arsenopyrite-type FeSbS, substitutional Co on the Fe site (CoFe) / r2SCAN, against HSE06's band edges / dopant donor level below the conduction-band bottom 0.48 eV / defect's deepest level, from the nearer band edge 0.48 eV / defect's acceptor level, above the valence-band top 1.26 eV